r2SCAN + harmonic transition-state theory run on N dangling bond (backed by two Si) near the interface of Si3N4 on Si(001), 1.6 Å into the amorphous Si3N4 from interface 1, total charge 0, reaction: N• + H2 → N-H + H (remark: one path at one site in one model; the bonds that change differ from those named; only H's modes are counted; no tunnelling; not checked against measurements) finished: deuterium kinetic isotope effect (kH/kD) on the forward rate constant at 125 °C = 4.2, deuterium kinetic isotope effect (kH/kD) on the forward rate constant at 400 °C = 2.7, reverse H/D kinetic isotope effect at 125 °C = 3.1, reverse H/D kinetic isotope effect at 400 °C = 2.2
r2SCAN + harmonic transition-state theory run on Si4O5N2 on Si(001), Si dangling bond (backed by three Si, a centre of the Pb family) near the interface, 0.9 Å into the Si from interface 1, total charge +1, reaction: among the atoms of Si-H + H in a bond of the channel, a step that breaks Si-H and Si-H and forms Si-Si and H-H (remark: one path at one site in one model; a more direct path may be much lower; a lower spin state wasn't relaxed; only H's modes are counted; no tunnelling; the same calculation in HSE06 missed its lab check) finished: deuterium kinetic isotope effect (kH/kD) on the forward rate constant at 125 °C = 1.1, deuterium kinetic isotope effect (kH/kD) on the forward rate constant at 400 °C = 1.1
r2SCAN + harmonic transition-state theory run on N dangling bond (backed by three Ga) near the interface of Al2O3 on GaN(0001), 1.0 Å into the GaN from interface 2, the N face, (000-1), of GaN against Al2O3, total charge +1, reaction: among the atoms of N-H + H on an anion, a step that breaks N-H, O-H, Al-O, Al-O and Al-O and forms N-H, O-Al and O-H (remark: one path at one site in one model; a more direct path may be much lower; more than one step, with one saddle converged; the reactants have a lower arrangement; only H's modes are counted; no tunnelling; not checked against measurements) finished: deuterium kinetic isotope effect (kH/kD) on the forward rate constant at 125 °C = 4.1, deuterium kinetic isotope effect (kH/kD) on the forward rate constant at 400 °C = 2.5
r2SCAN + harmonic transition-state theory run on regular N atom near the interface of nitrided SiO2 on the polar faces of 4H-SiC, 1.1 Å into the amorphous SiO2 from interface 1, the Si face, (0001), of 4H-SiC against nitrided SiO2, total charge +1, reaction: H in a bond of the channel → H on the interface's N (remark: one path at one site in one model; only H's modes are counted; no tunnelling; not checked against measurements) finished: deuterium kinetic isotope effect (kH/kD) on the forward rate constant at 125 °C = 2.7, deuterium kinetic isotope effect (kH/kD) on the forward rate constant at 400 °C = 1.9
r2SCAN + harmonic transition-state theory run on regular O site near the interface between amorphous In3GaZn2O8 and amorphous HfO2 on top of it, 6.4 Å into the amorphous In3GaZn2O8 from interface 1, total charge +1, reaction: O-H → H on another O, sought towards the channel's middle (remark: one path at one site in one model; may include a change elsewhere in the stack; only H's modes are counted; no tunnelling; not checked against measurements) finished: deuterium kinetic isotope effect (kH/kD) on the forward rate constant at 125 °C = 3.6, deuterium kinetic isotope effect (kH/kD) on the forward rate constant at 400 °C = 2.3
r2SCAN + harmonic transition-state theory run on host In-O bond close to the interface of an amorphous HfO2 film on amorphous In2O3, 0.5 Å into the amorphous In2O3 from interface 1, total charge 0, reaction: among the atoms of In-O + H2, a step that breaks In-O, In-O, In-O, In-O, In-O, In-O and H-H and forms In-O, In-O, In-O, In-H, In-H, In-O, In-O, In-O and O-H (remark: one path at one site in one model; a more direct path may be much lower; only H's modes are counted; no tunnelling; not checked against measurements) finished: deuterium kinetic isotope effect (kH/kD) on the forward rate constant at 125 °C = 1.9, deuterium kinetic isotope effect (kH/kD) on the forward rate constant at 400 °C = 1.8, reverse H/D kinetic isotope effect at 125 °C = 2.1, reverse H/D kinetic isotope effect at 400 °C = 1.7
r2SCAN + harmonic transition-state theory run on regular Si-O bond near the interface of SiO2 on Si(001), 0.7 Å into the amorphous SiO2 from interface 1, total charge 0, reaction: among the atoms of Si-O + H2, a step that breaks H-H and forms Si-H and O-H (remark: one path at one site in one model; a more direct path may be much lower; only H's modes are counted; no tunnelling; not checked against measurements) finished: deuterium kinetic isotope effect (kH/kD) on the forward rate constant at 125 °C = 1.6, deuterium kinetic isotope effect (kH/kD) on the forward rate constant at 400 °C = 1.8, reverse H/D kinetic isotope effect at 125 °C = 3.9, reverse H/D kinetic isotope effect at 400 °C = 2.5
r2SCAN+rVV10 + harmonic transition-state theory run on O vacancy near the a-SiO2/monolayer-MoS2 interface, 2.5 Å into the amorphous SiO2 from interface 1, total charge 0, reaction: Si-Si + HF → Si-F + H-Si (remark: one path at one site in one model; only H's modes are counted; no tunnelling; not checked against measurements) finished: deuterium kinetic isotope effect (kH/kD) on the forward rate constant at 125 °C = 4.0, deuterium kinetic isotope effect (kH/kD) on the forward rate constant at 400 °C = 2.5, reverse H/D kinetic isotope effect at 125 °C = 2.3, reverse H/D kinetic isotope effect at 400 °C = 1.8
r2SCAN + harmonic transition-state theory run on V_O near the a-ZrO2/a-SiO2 interface, 2.7 Å into the amorphous ZrO2 from interface 1, total charge +1, reaction: H in the O vacancy → the vacancy + H on a nearby anion (remark: one path at one site in one model; only H's modes are counted; no tunnelling; not checked against measurements) finished: deuterium kinetic isotope effect (kH/kD) on the forward rate constant at 125 °C = 0.7, deuterium kinetic isotope effect (kH/kD) on the forward rate constant at 400 °C = 1.0
r2SCAN + harmonic transition-state theory run on a regular As-As bond near the interface of Al2O3 on As-terminated In0.5Ga0.5As(001), 1.2 Å into the In0.5Ga0.5As from interface 2, the lower As-terminated (001) face of In0.5Ga0.5As against Al2O3, total charge +1, reaction: among the atoms of As-H-As, a step that breaks As-As and As-H and forms As-As and O-H (remark: one path at one site in one model; a more direct path may be much lower; more than one step, with one saddle converged; only H's modes are counted; no tunnelling; not checked against measurements) finished: deuterium kinetic isotope effect (kH/kD) on the forward rate constant at 125 °C = 2.3, deuterium kinetic isotope effect (kH/kD) on the forward rate constant at 400 °C = 1.8, reverse H/D kinetic isotope effect at 125 °C = 5.0, reverse H/D kinetic isotope effect at 400 °C = 2.7
r2SCAN + harmonic transition-state theory run on an N vacancy near the interface of SiO2 on GaN(1-100), 3.3 Å into the GaN from interface 1, total charge +2, reaction: H in the N vacancy → the vacancy + H on a nearby anion (remark: one path at one site in one model; only H's modes are counted; no tunnelling; not checked against measurements) finished: deuterium kinetic isotope effect (kH/kD) on the forward rate constant at 125 °C = 1.5, deuterium kinetic isotope effect (kH/kD) on the forward rate constant at 400 °C = 1.4, reverse H/D kinetic isotope effect at 125 °C = 5.0, reverse H/D kinetic isotope effect at 400 °C = 2.6
r2SCAN+rVV10 + harmonic transition-state theory run on an O vacancy near the interface of amorphous HfO2 on monolayer WS2, 1.1 Å into the amorphous HfO2 from interface 1, total charge +1, reaction: H in the O vacancy → the vacancy + H on a nearby anion (remark: one path at one site in one model; a lower spin state wasn't relaxed; only H's modes are counted; no tunnelling; not checked against measurements) finished: deuterium kinetic isotope effect (kH/kD) on the forward rate constant at 125 °C = 1.1, deuterium kinetic isotope effect (kH/kD) on the forward rate constant at 400 °C = 1.2, reverse H/D kinetic isotope effect at 125 °C = 2.9, reverse H/D kinetic isotope effect at 400 °C = 2.1
r2SCAN + harmonic transition-state theory run on •N=Si2 center near the Si3N4 interface with polar GaN surfaces, 2.7 Å into the amorphous Si3N4 from interface 1, the Ga face, (0001), of GaN against Si3N4, total charge 0, reaction: N-H + H′2 → N-H′ + HH′ (remark: one path at one site in one model; the bonds that change differ from those named; more than one step, with one saddle converged; only H's modes are counted, with one too many at the saddle; no tunnelling; not checked against measurements) finished: deuterium kinetic isotope effect (kH/kD) on the forward rate constant at 125 °C = 1.4, deuterium kinetic isotope effect (kH/kD) on the forward rate constant at 400 °C = 1.2, reverse H/D kinetic isotope effect at 125 °C = 0.9, reverse H/D kinetic isotope effect at 400 °C = 1.0
r2SCAN + harmonic transition-state theory run on Ga dangling bond back-bonded to three N atoms near the Al2O3/Al0.25Ga0.75N(0001) interface, 0.9 Å into the Al0.25Ga0.75N from interface 1, the Ga face, (0001), of Al0.25Ga0.75N against Al2O3, total charge 0, reaction: Ga• + H2 → Ga-H + H (remark: one path at one site in one model; only H's modes are counted; no tunnelling; not checked against measurements) finished: deuterium kinetic isotope effect (kH/kD) on the forward rate constant at 125 °C = 4.7, deuterium kinetic isotope effect (kH/kD) on the forward rate constant at 400 °C = 2.8
r2SCAN + harmonic transition-state theory run on Ge DB backed by three Ge atoms near the Ge(001)/Al2O3 interface, 0.6 Å into the Ge from interface 2, the lower (001) face of Ge against Al2O3, total charge 0, reaction: Ge• + H2 → Ge-H + H (remark: one path at one site in one model; the released atom ends up bonded, not free; an end point may not be fully relaxed; only H's modes are counted; no tunnelling; not checked against measurements) finished: deuterium kinetic isotope effect (kH/kD) on the forward rate constant at 125 °C = 5.0, deuterium kinetic isotope effect (kH/kD) on the forward rate constant at 400 °C = 2.9
r2SCAN + harmonic transition-state theory run on V_O near the a-ZrO2/a-Al2O3 interface, 1.8 Å into the amorphous ZrO2 from interface 1, total charge +1, reaction: H in the O vacancy → the vacancy + H on a nearby anion (remark: one path at one site in one model; an end point may not be fully relaxed; only H's modes are counted; no tunnelling; not checked against measurements) finished: deuterium kinetic isotope effect (kH/kD) on the forward rate constant at 125 °C = 1.1, deuterium kinetic isotope effect (kH/kD) on the forward rate constant at 400 °C = 1.2
r2SCAN + harmonic transition-state theory run on near-interfacial Si DB (back bonds to 2 O and 1 Si) in the SiO2/Si0.75Ge0.25(110) structure with Si0.75Ge0.25 constrained in-plane to the Si lattice, 1.4 Å into the amorphous SiO2 from interface 1, total charge -1, reaction: Si-H + H in a bond of the channel → bare Si + H2 (remark: one path at one site in one model; the bonds that change differ from those named; only H's modes are counted; no tunnelling; the same calculation in HSE06 missed its lab check) finished: deuterium kinetic isotope effect (kH/kD) on the forward rate constant at 125 °C = 3.7, deuterium kinetic isotope effect (kH/kD) on the forward rate constant at 400 °C = 2.2
r2SCAN + harmonic transition-state theory run on a regular In-O bond near the interface of amorphous SiO2 on amorphous InGaZnO4 (model 2), 0.4 Å into the amorphous SiO2 from interface 1, total charge 0, reaction: among the atoms of In-O + H2, a step that breaks H-H and forms In-H and O-H (remark: one path at one site in one model; a more direct path may be much lower; only H's modes are counted; no tunnelling; not checked against measurements) finished: deuterium kinetic isotope effect (kH/kD) on the forward rate constant at 125 °C = 2.2, deuterium kinetic isotope effect (kH/kD) on the forward rate constant at 400 °C = 2.1, reverse H/D kinetic isotope effect at 125 °C = 4.0, reverse H/D kinetic isotope effect at 400 °C = 2.5
r2SCAN + harmonic transition-state theory run on Si₂Ge≡Ge• centre near the SiO2/relaxed Si0.25Ge0.75(001) interface, 1.4 Å into the Si0.25Ge0.75 from interface 1, total charge 0, reaction: Ge• + H2 → Ge-H + H (remark: one path at one site in one model; the released atom ends up bonded, not free; only H's modes are counted; no tunnelling; the same calculation in HSE06 missed its lab check) finished: deuterium kinetic isotope effect (kH/kD) on the forward rate constant at 125 °C = 4.9, deuterium kinetic isotope effect (kH/kD) on the forward rate constant at 400 °C = 2.9, reverse H/D kinetic isotope effect at 125 °C = 3.9, reverse H/D kinetic isotope effect at 400 °C = 2.2
r2SCAN + harmonic transition-state theory run on Si dangling bond back-bonded to three N atoms near the interface of Si3N4 on the polar faces of Al0.25Ga0.75N, 5.1 Å into the amorphous Si3N4 from interface 2, the N face, (000-1), of Al0.25Ga0.75N against Si3N4, total charge +1, reaction: Si-H + H on an anion → bare Si + H2 (remark: one path at one site in one model; the H2 is bound to the site; the reactants have a lower arrangement; only H's modes are counted; no tunnelling; not checked against measurements) finished: deuterium kinetic isotope effect (kH/kD) on the forward rate constant at 125 °C = 3.9, deuterium kinetic isotope effect (kH/kD) on the forward rate constant at 400 °C = 2.4
r2SCAN + harmonic transition-state theory run on host Ga-O bond close to the interface of an amorphous HfO2 film on amorphous InGaZnO4, 1.4 Å into the amorphous InGaZnO4 from interface 2, total charge 0, reaction: among the atoms of Ga-O + H2, a step that breaks Ga-O and H-H and forms Ga-O, In-H, Zn-O and O-H (remark: one path at one site in one model; a more direct path may be much lower; only H's modes are counted; no tunnelling; not checked against measurements) finished: deuterium kinetic isotope effect (kH/kD) on the forward rate constant at 125 °C = 1.9, deuterium kinetic isotope effect (kH/kD) on the forward rate constant at 400 °C = 1.8, reverse H/D kinetic isotope effect at 125 °C = 2.6, reverse H/D kinetic isotope effect at 400 °C = 2.0
r2SCAN + harmonic transition-state theory run on Si dangling bond with two Si and one O back bonds near the interface of Si(001) with a HfO2/SiO2 stack, 0.6 Å into the Si from interface 1, the upper (001) face of Si against SiO2, total charge 0, reaction: Si• + H2S → Si-SH + H (remark: one path at one site in one model; the released atom ends up bonded, not free; more than one step, with one saddle converged; only H's modes are counted, with one too many at the saddle; no tunnelling; not checked against measurements) finished: deuterium kinetic isotope effect (kH/kD) on the forward rate constant at 125 °C = 0.7, deuterium kinetic isotope effect (kH/kD) on the forward rate constant at 400 °C = 0.8, reverse H/D kinetic isotope effect at 125 °C = 0.8, reverse H/D kinetic isotope effect at 400 °C = 0.9
r2SCAN + harmonic transition-state theory run on V_O near the a-Al2O3/a-In3GaZn2O8 interface, 2.6 Å into the amorphous In3GaZn2O8 from interface 1, total charge +2, reaction: among the atoms of H in the O vacancy + H on a nearby anion, a step that breaks In-H, Zn-H and O-H and forms In-H and O-H (remark: one path at one site in one model; a more direct path may be much lower; only H's modes are counted; no tunnelling; not checked against measurements) finished: deuterium kinetic isotope effect (kH/kD) on the forward rate constant at 125 °C = 2.0, deuterium kinetic isotope effect (kH/kD) on the forward rate constant at 400 °C = 1.5, reverse H/D kinetic isotope effect at 125 °C = 2.0, reverse H/D kinetic isotope effect at 400 °C = 1.5
r2SCAN + harmonic transition-state theory run on Ge DB backed by three Ge atoms near the Ge(001)/HfO2 interface, 0.7 Å into the Ge from interface 2, the lower (001) face of Ge against HfO2, total charge 0, reaction: Ge• + H2 → Ge-H + H (remark: one path at one site in one model; the released atom ends up bonded, not free; an end point may not be fully relaxed; more than one step, with one saddle converged; only H's modes are counted; no tunnelling; not checked against measurements) finished: deuterium kinetic isotope effect (kH/kD) on the forward rate constant at 125 °C = 4.6, deuterium kinetic isotope effect (kH/kD) on the forward rate constant at 400 °C = 2.7